crystal, space group, system, method, result
tetragonal platinum monosulfide, -, biaxially strained by +1% in the (001) plane, SevenNet-0 (machine-learned potential), frequency of the lowest Γ-point optical mode (negative values denote imaginary frequencies) 70.91 cm⁻¹
YSc2Ga2N5, R3m, lattice parameters set to YSc2In2N5 values, HSEsol, calculated band gap Eg 2.09 eV
Sb16Te3, R-3m, -, PBE+D3(BJ), N(E) within ~0.4 eV of EF 0.216 states/eV per atom
PdNiSi2, Pmn2_1, -, DFT-PBE, maximum first-shell Ni–neighbour separation r_max 2.836 Å